DFT results

thiophene adsorbed on amorphous SiO2 with 4.1 OH per nm², not dissociated, surface concentration 0.69E14 cm-2
functional: rev-vdW-DF2//r²SCAN+rVV10
remark: the same calculation in r2SCAN+rVV10 missed its lab check; one small patch, and a learned potential made the glass; the surface is metastable, as it has a lower form
E_slab+ads − E_slab − E_ads,free: -0.61 eV

amorphous InGaZnO4 (cooled at 270 K/ps), O atom (of a hydroxyl; neighbours Zn at 2.08 Å (which has 5 O), Zn at 2.11 Å (4 O), In at 2.19 Å (5 O); H at 0.975 Å; 0.98 Å from the defect) at interstitial H (charge +1; as a hydroxyl; nearest metals Zn at 2.5 Å, Zn at 2.5 Å, In at 2.7 Å, Ga at 3.0 Å and Ga at 3.0 Å)
functional: r2SCAN
remark: such values missed their lab check; a learned potential made the glass
nuclear quadrupole coupling constant C_Q of ¹⁷O: -5.93 MHz
quadrupole asymmetry parameter η: 0.49

C migration along the hcp Ru (10-12)[1-210] symmetric tilt GB
functional: r2SCAN
remark: this method missed its lab check
relative stability of substitutional C (energy above the lowest-energy C state there): 1.47 eV
energy of C in the interstitial position above its ground-state configuration there: 0.00 eV

tetragonal (P42/nmc) HfO2, clamped to the polar phase's (101) plane at +1% biaxial strain, in its own lowest orientation
functional: r2SCAN
remark: the same calculation in r2SCAN+rVV10 missed its lab check
energy referenced to the polar Pca21 film: 76.9 meV per formula unit